{"compound": "InGaZnO4 in a low-density amorphous state at 5.24 g/cm³", "system": "O atom (bonded to 1 In and 2 Ga; 3.25 Å from the defect) at an O vacancy holding one H (charge -1; as H on metal; the missing O was bonded to 2 In and 1 Ga; nearest metals In at 1.6 Å, In at 2.0 Å, In at 2.9 Å, In at 3.5 Å and Ga at 3.5 Å)", "method": "r2SCAN meta-GGA", "remark": "not checked against measurements; a learned potential made the glass; metals trap two of the electrons, and in HSE06 such forms are almost never as stable as charge +1; without the cell's charged background, about 0.2 eV higher per unit of positive charge; with the core hole its sign may differ", "O 1s BE shift (initial state only) vs. mean O BE of the defect-free film [eV]": 0.26, "initial-state O 1s core-level binding energy shift relative to the same atom in the defect-free structure [eV]": -0.06}
{"compound": "dissociation of adsorbed CCHCH2CHCCH2CH2CHO into adsorbed CCHCH2CCCH2CH2CHO and H on Ru(0001)", "method": "r²SCAN+rVV10//rev-vdW-DF2", "remark": "not checked against measurements", "reaction energy for separately adsorbed reactants and products [eV]": -0.79}
{"compound": "elementary step MoCl4* + Al* → MoCl3* + AlCl* on Mo(110)", "method": "harmonic transition-state theory on r²SCAN+rVV10//rev-vdW-DF2", "remark": "the same calculation in rev-vdW-DF2 missed its lab check on barriers; the saddle is only one stage's, and another may be higher; DFT didn't follow the whole path", "base-10 logarithm of the per-site forward rate constant in s⁻¹ at 200 °C and unit coverages": 5.9, "base-10 logarithm of the per-site forward rate constant in s⁻¹ at 300 °C and unit coverages": 7.1, "base-10 logarithm of the per-site forward rate constant in s⁻¹ at 400 °C and unit coverages": 8.0, "lg(k_rev/s⁻¹) at 300 °C, site-normalised, unit coverages": 11.6}
{"compound": "clean W(110)", "system": "MoF6 adsorbed on a full inhibitor layer of trimethoxy(propyl)silane (bound by Si(nPr)(OMe)3 → SiC5H13O2* + CH2O* + ½ H2; 2.0 per nm²), 1.48 nm² cell", "method": "r²SCAN+rVV10", "remark": "the adsorbed precursor is ionized, so this holds only at about one per cell", "shortest fluorine–hydrogen distance, from the molecule to an inhibitor [Å]": 2.00, "vertical position of the precursor's Mo atom relative to the topmost non-hydrogen atom of the unperturbed layer, positive above [Å]": -0.4, "sum of the Bader net atomic charges over the adsorbed molecule [e]": -0.98}
{"compound": "V_O in a-In-Ga-Zn-O (In:Ga:Zn = 3:1:2)", "system": "mean over sites", "method": "DD-PBE0 + transition-state theory with r²SCAN prefactors", "remark": "a learned potential made the glass; not checked against measurements; only 12 of 28 sites gave a value; in r2SCAN it would probably ionise first at most sites; a larger cell would probably lower r2SCAN's barrier at most sites", "log10 of the vacancy hop rate (s⁻¹), lowest-barrier hop, charge state 0, 100 °C": -11.3, "log10 of the vacancy hop rate (s⁻¹), lowest-barrier hop, charge state 0, 250 °C": -4.1, "log10 of the vacancy hop rate (s⁻¹), lowest-barrier hop, charge state 0, 400 °C": -0.1}
{"compound": "H⁻ production by DEA to gas-phase TiH3 with TiH2 as the neutral fragment", "method": "B2GP-PLYP-D3(BJ)//ωB97X-D3(BJ)", "remark": "not checked against measurements", "thermochemical threshold at 0 K [eV]": 1.95}
{"compound": "H atom transfer from adsorbed AlH(CH3)F to the Al-terminated Al3Ta(110) surface, leaving Al(CH3)F*", "method": "RPBE//rev-vdW-DF2", "remark": "the top lies below the separated reactants or products", "intrinsic activation energy of the surface step, from the adsorbed reactant [eV]": 0.61, "E_TS − E(gas-phase reactant) [eV]": -0.85}
{"compound": "tetragonal HfSiO4", "space_group": "I41/amd", "system": "substitutional P on the Si site, in its lowest form at each charge", "method": "HSE06 hybrid DFT", "remark": "not checked against measurements", "formation enthalpy change ΔH_f of the defect (q = -1, E_F = E_VBM) at -1.5% hydrostatic volumetric strain [meV]": 102, "formation enthalpy change ΔH_f of the defect (q = -1, E_F = E_VBM) at +1.5% hydrostatic volumetric strain [meV]": -114, "E_form(ε_biax = -2%) − E_form(ε_biax = 0), (001) plane, q = -1, E_F = E_V [meV]": 24, "E_form(ε_biax = +2%) − E_form(ε_biax = 0), (001) plane, q = -1, E_F = E_V [meV]": -78, "E_form(ε = -1%) − E_form(ε = 0), uniaxial σ ∥ [100], q = -1, E_F = E_V, lowest-energy orientation [meV]": 0, "E_form(ε = +1%) − E_form(ε = 0), uniaxial σ ∥ [100], q = -1, E_F = E_V, lowest-energy orientation [meV]": -15}
{"compound": "Co(CO)(NO) adsorbed on Co/Si-terminated CoSi(100)", "method": "r²SCAN+rVV10//rev-vdW-DF2", "remark": "the same calculation in rev-vdW-DF2 missed its lab check; the slab's lower magnetic state isn't used", "formation energy w.r.t. Co(s) + CH4(g) + H2O(g) + NH3(g) + H2(g) [eV]": 3.48}
{"compound": "tin substituting for germanium in a free-standing black-phosphorus-like puckered GeS monolayer", "method": "r²SCAN+rVV10", "remark": "not checked against measurements", "formation energy when neutral (from α-Sn and diamond-structure Ge) [eV]": -0.39}
{"compound": "zinc-blende InAs", "space_group": "F-43m", "system": "Li on In's site, charge -2", "method": "PBEsol (partly with r²SCAN force constants) + T-matrix", "remark": "not checked against measurements; the defect's scattering is probably a little low; a weak resonance can come from the cell's size; the change in the bonds probably reaches beyond the atoms calculated; the host's gap nearly or wholly closes in this functional", "frequency of resonant phonon scattering [THz]": 2.2}
{"compound": "amorphous In-Ga-Zn oxide (In:Ga:Zn = 1:1:2)", "system": "O atom (of a hydroxyl; neighbours Ga at 1.94 Å (which has 4 O), Zn at 2.05 Å (4 O), Zn at 2.21 Å (5 O); H at 0.998 Å; 1.0 Å from the defect) at interstitial H (charge +1; as a hydroxyl; nearest metals Ga at 2.4 Å, Zn at 2.5 Å, Zn at 2.6 Å, Zn at 2.8 Å and Ga at 2.9 Å)", "method": "r2SCAN meta-GGA", "remark": "such values missed their lab check; a learned potential made the glass", "¹⁷O C_Q [MHz]": -4.44, "EFG tensor asymmetry": 0.53}
{"compound": "isolated neutral Re–Pt diatomic system", "system": "lowest electronic state found, relative to the separate atoms", "method": "scalar-relativistic LDA", "remark": "not checked against measurements", "potential energy of interaction with the atoms 0.45 Å apart [eV]": 7668.6, "potential energy of interaction with the atoms 0.5 Å apart [eV]": 5369.4, "potential energy of interaction with the atoms 0.6 Å apart [eV]": 2723.9, "potential energy of interaction with the atoms 0.7 Å apart [eV]": 1493.5, "potential energy of interaction with the atoms 0.8 Å apart [eV]": 853.4, "potential energy of interaction with the atoms 0.9 Å apart [eV]": 501.0}
{"compound": "first intermediate in the aqueous cleavage of the Ge-F bond of [GeF4-F]⁻ by water", "system": "3 further explicit waters, in pure water, associative path; at this point: adduct", "method": "ωB97M-V/SMD//B3LYP-D4", "Ge(central)–F(leaving) Wiberg index": 0.51, "partial charge on the central Ge from IAO population analysis [e]": 1.88, "partial charge on the leaving fluorine from intrinsic atomic orbital analysis [e]": -0.62, "Ge-O WBO (newly formed bond)": 0.44}
{"compound": "non-crystalline In–Ga–Zn oxide with [In]:[Ga]:[Zn] = 1:2:1", "system": "In atom (bonded to 6 O; 2.66 Å from the defect) at an O vacancy holding two H (charge +2; as one H on metal and a hydroxyl; the missing O was bonded to 2 In, 1 Ga and 1 Zn; nearest metals Zn at 2.0 Å, Ga at 2.1 Å, In at 2.5 Å, In at 2.9 Å and Ga at 3.2 Å)", "method": "r2SCAN meta-GGA", "remark": "such values missed their lab check, which had only other elements; a learned potential made the glass", "nuclear quadrupole interaction constant C_Q(¹¹⁵In) [MHz]": 164, "EFG tensor asymmetry": 0.36}
{"compound": "gas-phase reaction Si(NMe2)3(acac) → Si(NMe2)3 + acac", "system": "acac: acetylacetonato", "method": "a collision-limit estimate on CCSD(T)//PBE0-D3(BJ)", "remark": "not checked against measurements", "maximum possible log10 k∞ at 200 °C, k∞ in s⁻¹": -26.0, "maximum possible log10 k∞ at 300 °C, k∞ in s⁻¹": -17.7, "maximum possible log10 k∞ at 400 °C, k∞ in s⁻¹": -12.0}
{"compound": "hydroxylated α-cristobalite SiO2(101) (single silanols, 4.9 OH/nm²)", "system": "O atom (in C2H6O2Si; bonded to C and Si; accepting an H bond from O; one of 2 alike) of the adsorbed product of the step O-Si(nPr)(OMe)2* + H → O-Si(OMe)2* + C3H8 (earlier: Si(nPr)(OMe)3 binds at O-H and loses OMe as MeOH), coverage 0.61 per nm²", "method": "PBEsol ΔSCF on r²SCAN+rVV10 geometries", "remark": "not checked against measurements; the product may have lower forms", "core-level O 1s binding-energy shift (relative to O bonded to C and Si in gaseous Si(nPr)(OMe)3) [eV]": 0.61}
{"compound": "MnP-type NiSi(010) + 1 adsorbed S atom per cell", "system": "114 Å² surface cell", "method": "r2SCAN meta-GGA", "remark": "not checked against measurements", "share of surface-reflected electrons that conserve k∥": 0.63, "interband reflection probability of electrons": 0.41}
{"compound": "Si", "system": "Ga–Fe complex (Ga_Si–Fe_i), charge +1, spin 2, about Cs symmetry, nucleus: Ga with 4 Si at 2.34 to 2.49 Å and 1 Fe at 2.43 Å, part of the defect, 2.43 Å from the atom with the most spin", "method": "r²SCAN on HSE06 geometries", "N↑ − N↓ in the atom's Voronoi cell [electrons]": 0.091}
{"compound": "isolated slab with 6 metal-atom layers built from bulk ferroelectric Pca21 ZrO2 in the (010) orientation", "system": "polar axis c, in-plane lattice relaxed, with areas as cut, bare", "method": "LDA on r²SCAN+rVV10 geometries", "remark": "not checked against measurements", "specific surface energy (mean of both faces) [J/m²]": 1.93, "E_rel (reference: bulk monoclinic P21/c) [meV per cation]": 577.1, "total energy of the corresponding bulk phase relative to the bulk m-phase (P21/c) [meV per cation]": 40.1, "absolute value of the vacuum-level discontinuity across the film [eV]": 0.00}
{"compound": "gas-phase dissociation HfCl2(NEtMe)⁻ → HfCl(NEtMe)⁻ + Cl", "method": "ωB97M-V//ωB97X-D3(BJ)", "remark": "not checked against measurements", "dissociation energy D_0 [eV]": 5.48}
{"compound": "clean Cu(111)", "system": "methoxo(methyl)bis(methylcyclopentadienyl)hafnium adsorbed on a full inhibitor layer of butanethiol (bound by BuSH → C4H9S* + ½ H2; 6.1 per nm²), less one molecule per cell,, 1.48 nm² cell", "method": "optB88-vdW//r²SCAN+rVV10", "remark": "not checked against measurements", "energy of molecular adsorption, with negative values meaning bound [eV]": -0.95}
{"compound": "isolated slab with 5 metal-atom layers built from bulk ferroelectric Pca21 HfO2 in the (111) orientation", "system": "polar axis c, with 3 NH3 taken up on each face per 45 Å² cell", "method": "r²SCAN on r²SCAN+rVV10 geometries", "remark": "not checked against measurements; sensitive to the arrangement of H", "E_vac(P+ face) − E_vac(P− face) [eV]": -1.60}
{"compound": "reaction NiCp(NO)(g) + 2 SiH3N(CH3)2(g) → NiSi2(s) + 2 CH3NCH2(g) + 2 C2H2(g) + CO(g) + 9/2 H2(g) + 1/2 N2(g)", "method": "rev-vdW-DF2", "remark": "this method missed its lab check, putting depositions too far uphill", "ΔE_el for the reaction [eV]": 4.95, "ΔG_rxn (200 °C, each gas at 1 bar) [eV]": -0.41, "ΔG_rxn (300 °C, each gas at 1 bar) [eV]": -1.36, "ΔG_rxn (400 °C, each gas at 1 bar) [eV]": -2.32}